Compound & System & Method & Remark & Lowest segregation energy relative to an interstitial site in bulk TaN (negative = favored) [eV] \\
\hline
interstitial O at the (10$\bar{1}$2) twin boundary in TaN with the WC structure & A = 0.69 nm² per solute & RPBE & not checked against measurements & -3.02 \\